Task: estimate the LDA result for AlB2-type chromium diboride (P6/mmm, no. 191).
Answer: transverse speed of sound in a polycrystal 5.672 km/s and elastic Debye temperature 974.5 K
Measurements on CrB2 (P6/mmm) find a Debye temperature of 570 K (calorimetric, low temperature, acoustic modes only convention, low-temperature heat capacity).

Q: What does PBEsol give for CoNi2In3 (P4/mmm, no. 123)?
A: The transverse speed of sound in a polycrystal is 2.290 km/s and the elastic Debye temperature is 311.7 K.

Task: estimate the PBEsol result for cadmium metastannate (CdSnO3) (R-3c, no. 167).
Answer: transverse speed of sound in a polycrystal 3.025 km/s and elastic Debye temperature 436.1 K
As measured, CdSnO3 (perovskite structure, Pnma) has a transverse speed of sound of 3.38 km/s (polycrystal).

Task: estimate the rev-vdW-DF2 result for sulfur(IV) oxide (SO2) (P4_2/mnm, no. 136).
Answer: transverse speed of sound in a polycrystal 3.649 km/s and elastic Debye temperature 559.6 K

Q: What does r²SCAN give for NbTa2Fe3 (P4/mmm, no. 123)?
A: The transverse speed of sound in a polycrystal is 2.526 km/s and the elastic Debye temperature is 346.4 K.

Task: estimate the PBEsol result for GaAl6BN8 (P3m1, no. 156).
Answer: transverse speed of sound in a polycrystal 4.999 km/s and elastic Debye temperature 771.2 K

Q: What does r²SCAN give for Tl4CdHgS4 (P2/m, no. 10)?
A: The transverse speed of sound in a polycrystal is 0.908 km/s and the elastic Debye temperature is 99.18 K.

Q: What does r²SCAN give for Fe9Al2Si (P-3m1)?
A: The transverse speed of sound in a polycrystal is 3.261 km/s and the elastic Debye temperature is 475.8 K.

Task: estimate the PBEsol result for Ga5N2P2As (Imm2, no. 44).
Answer: transverse speed of sound in a polycrystal 3.413 km/s and elastic Debye temperature 443.4 K

Task: estimate the PBEsol result for AlAu3O6 (P-1, no. 2) (remark: doubtful: it relaxed to a cell whose proportions differ from the given one's by over 8%).
Answer: transverse speed of sound in a polycrystal 2.222 km/s and elastic Debye temperature 323.4 K

Q: What does HSE06 give for LaY4 (Cmmm)?
A: The transverse speed of sound in a polycrystal is 2.229 km/s and the elastic Debye temperature is 225.3 K.

Task: estimate the MACE-MPA-0 (machine-learned potential) result for Ni3In2Bi (P6_3/mmc, no. 194).
Answer: transverse speed of sound in a polycrystal 2.080 km/s and elastic Debye temperature 262.6 K

Task: estimate the PBEsol result for Ni8Mg (I4/mmm, no. 139) (on the lattice of Ni8Al).
Answer: transverse speed of sound in a polycrystal 3.420 km/s and elastic Debye temperature 517.9 K

Task: estimate the HSE06 result for LuGe (Cmcm) (on the lattice of YGe).
Answer: transverse speed of sound in a polycrystal 2.276 km/s and elastic Debye temperature 264.8 K

Q: What does PBEsol give for La2MnPd3P4 (P-4m2, no. 115) (remark: not the ground state)?
A: The transverse speed of sound in a polycrystal is 2.679 km/s and the elastic Debye temperature is 345.1 K.

Task: estimate the r²SCAN result for MgAl2Te4 (Ama2, no. 40).
Answer: transverse speed of sound in a polycrystal 1.950 km/s and elastic Debye temperature 201.6 K

Task: estimate the PET-OMat-S (machine-learned potential) result for Y4AsSb2Se (Imma, no. 74) (Imma order with 62% unlike pairs).
Answer: transverse speed of sound in a polycrystal 2.612 km/s and elastic Debye temperature 287.1 K

Task: estimate the MACE-MPA-0 (machine-learned potential) result for Mn3Co4Ga (I4_1/amd, no. 141).
Answer: transverse speed of sound in a polycrystal 3.477 km/s and elastic Debye temperature 504.0 K

Q: What does PBEsol give for Sc2MnIr2NiAl2 (P-4m2, no. 115)?
A: The transverse speed of sound in a polycrystal is 2.577 km/s and the elastic Debye temperature is 354.5 K.

Task: estimate the r²SCAN result for Co2PtNiN (P4/mmm, no. 123) (at 10 GPa).
Answer: transverse speed of sound in a polycrystal 2.917 km/s and elastic Debye temperature 445.8 K

Q: What does PBEsol give for VPd5Si (P4/mmm)?
A: The transverse speed of sound in a polycrystal is 2.874 km/s and the elastic Debye temperature is 392.9 K.

Q: What does PBEsol give for neptunium mononitride (NpN) (P6_3mc, no. 186)?
A: The transverse speed of sound in a polycrystal is 1.309 km/s and the elastic Debye temperature is 170.4 K.

Task: estimate the r²SCAN result for TiPtSi (P63mc).
Answer: transverse speed of sound in a polycrystal 2.795 km/s and elastic Debye temperature 374.2 K

Q: What does r²SCAN give for LuFeC2 (P4/nmm)?
A: The transverse speed of sound in a polycrystal is 3.227 km/s and the elastic Debye temperature is 477.3 K.